A C atom (in C7H9O2Si; bonded to 2 C and Si) of the adsorbed product of the step O-SiPh(OMe)2* + H2O → O-SiPh(OH)(OMe)* + MeOH (earlier: SiPh(OMe)3 binds at O-H and loses OMe as MeOH) on α-cristobalite SiO2(101) with 4.9 single silanols per nm² (coverage 0.61 per nm²) was studied in r²SCAN on r²SCAN+rVV10 geometries (remark: the product may have lower forms), where its Bader charge of C (ground state) equals -0.70 e, its Bader charge of C (with the core hole, counting its charge) equals -1.51 e and its adsorbate's gain of Bader electrons with the core hole (which overstates the charge transfer) equals 0.07.
Within LAK on r²SCAN geometries, an O atom (bonded to 1 Ga and 2 Zn; to 2 Ga and 2 Zn without the defect; 2.74 Å from the defect) at an O vacancy holding two H (charge +2; as one H on metal and a hydroxyl; the missing O was bonded to 1 In, 1 Ga and 1 Zn; nearest metals Ga at 1.8 Å, In at 2.1 Å, Zn at 2.6 Å, Ga at 3.1 Å and Zn at 3.8 Å) in low-density amorphous structure of InGaZnO₄ at 4.75 grams per cubic centimetre (remark: such values missed their lab check; a learned potential made the glass) is found to have a quadrupole coupling C_Q of ¹⁷O of 3.70 MHz.
Within r2SCAN, polar orthorhombic (Pca21) Hf0.75Zr0.25O2 with uncompensated vacancies on 4.69% of the O sites (stress-free, one quasi-random Hf24Zr8O61 cell, single domain, axis 1 the long one and 3 along the polarization as counted from fluorite) (remark: not checked against measurements) is found to have a piezoelectric constant e33 of -1.57 C/m², a piezoelectric constant e31 of -1.52 C/m², a piezoelectric constant e32 of -1.44 C/m², a piezoelectric constant e15 of -0.22 C/m² and a piezoelectric constant e24 of 0.63 C/m².
Within RPBE//r²SCAN+rVV10, the reaction GeH3CH3(g) → GeH2CH3* + H* (dissociative adsorption) at the two atoms of one dimer (bare Si and bare Si) on otherwise H-passivated Si(001)-2×1 surface (2.36 nm² cell) (remark: r2SCAN+rVV10 missed its lab check on barriers) is found to have an activation barrier (from the adsorbed state) of 0.34 eV, a transition-state energy (relative to the separated reactants) of 0.31 eV and a reverse barrier of 2.15 eV.
The reaction C4H10O3P* + H* → BuPO3H2 at a full inhibitor layer of butylphosphonic acid (bound by BuPO3H2 + OH* → PC4H10O3* + H2O; 3.3 per nm²) on amorphous HfO₂ surface with an OH density of 6.7 nm⁻² (1.19 nm² cell) was studied in transition-state theory on HSE06-D3(BJ)//r²SCAN+rVV10 (remark: r2SCAN+rVV10 missed its lab check on layers' densities and losses; an unconfirmed saddle; one patch of a glass that a learned potential made; other bonds change too; the loss may only thin the layer; with estimated vibrations), where its log10 of the net rate per site in s⁻¹, ignoring competing reactions (150 °C) equals -25.7, its log10 of the net rate per site in s⁻¹, ignoring competing reactions (250 °C) equals -16.7, its log10 of the net rate per site in s⁻¹, ignoring competing reactions (350 °C) equals -10.7 and its log10 of the net rate per site in s⁻¹, ignoring competing reactions (450 °C) equals -6.3.
oxygen vacancy in amorphous In–Ga–O (In:Ga = 2:1) (180-atom sample no. 3) was studied in HISS + transition-state theory with r²SCAN prefactors (remark: a learned potential made the glass; not checked against measurements), where its log10 of the defect's diffusivity in cm²/s (at 200 °C, Fermi level at the conduction band minimum, with trapping at charge 0) equals -17.4, its log10 of the defect's diffusivity in cm²/s (at 300 °C, Fermi level at the conduction band minimum, with trapping at charge 0) equals -14.3 and its log10 of the defect's diffusivity in cm²/s (at 400 °C, Fermi level at the conduction band minimum, with trapping at charge 0) equals -12.1.
Within harmonic transition-state theory on rev-vdW-DF2, Al(CH₃)Cl* dissociation into AlCl* and CH₃* on Ru(0001) (remark: this method missed its lab check on barriers; no saddle was found on the path) is found to have a log10 of the forward rate constant in s⁻¹ (200 °C) of 10.3, a log10 of the forward rate constant in s⁻¹ (300 °C) of 10.8, a log10 of the forward rate constant in s⁻¹ (400 °C) of 11.2 and a log10 of the backward rate constant in s⁻¹ (300 °C, per site at unit coverages) of 8.3.
An O atom (neighbours Ga at 1.86 Å (which has 3 O), Ga at 2.01 Å (5 O), In at 2.14 Å (6 O), Zn at 2.21 Å (5 O); 3.04 Å from the defect) at an O vacancy (charge +1; the missing O was bonded to 1 In, 2 Ga and 1 Zn; nearest metals Ga at 1.8 Å, In at 2.4 Å, Ga at 2.4 Å, Zn at 2.4 Å and Ga at 3.5 Å) in a-In–Ga–Zn–O with cation ratio In:Ga:Zn = 1:2:1 was studied in LAK on r²SCAN geometries (remark: not checked against measurements; a learned potential made the glass; this form is never the stable one in HSE06), where its isotropic ¹⁷O hyperfine coupling equals -45.4 MHz, its principal ¹⁷O hyperfine value (smallest in size) equals -34.2 MHz, its principal ¹⁷O hyperfine value (middle in size) equals -34.7 MHz and its principal ¹⁷O hyperfine value (largest in size) equals -67.4 MHz.
An In atom (neighbours O at 2.09, 2.10, 2.13, 2.21 and 2.21 Å; nearest metal In at 3.24 Å; 2.32 Å from the defect) at an O vacancy (charge +1; the missing O was bonded to 3 In and 1 Ga; nearest metals Ga at 1.8 Å, In at 2.3 Å, In at 2.4 Å, In at 3.2 Å and In at 3.7 Å) in amorphous indium-gallium oxide (3:1 In:Ga) was studied in r2SCAN (remark: a learned potential made the glass; it may ionize in a larger cell; this form is never the stable one in HSE06), where its net s spin on the atom (in its PAW sphere) equals 0.005 electrons, its net p spin on the atom (in its PAW sphere) equals 0.005 electrons and its net d spin on the atom (in its PAW sphere) equals 0.003 electrons.
Within r²SCAN molecular dynamics, the C primary knock-on atom (PKA) in C in Fd3̄m (bonded to 4 C, 184-atom cell at 0 K, kicked about 3° off [111], 3° from pointing at a bonded neighbour, on a line that passes 0.1 Å from the C atom 1.5 Å ahead, one trajectory after a recoil of 35.7 eV) is found to have a distance of the struck atom from its site (at 2.45 fs) of 0.55 Å, a distance of the struck atom from its site (at 3.79 fs) of 0.75 Å, a distance of the struck atom from its site (at 5.23 fs) of 0.80 Å, a distance of the struck atom from its site (at 7.05 fs) of 0.75 Å, a distance of the struck atom from its site (at 11.37 fs) of 0.48 Å and a distance of the struck atom from its site (at 16.95 fs) of 0.17 Å.
Within ωB97X-D3(BJ), gaseous MoH2CpI is found to have a dipole moment of 3.60 D.
a 6-atom Mo cluster on bare C54-TiSi2(001) (unreacted with the surface) was studied in RPBE (remark: the same calculation in r2SCAN+rVV10 missed its lab check; rests on an intact structure that is metastable against reacting with the surface; the thin slab distorts; the surface is metastable, as it has a lower form), where its energy of the heaped or upright form less the flat-lying form equals -0.21 eV.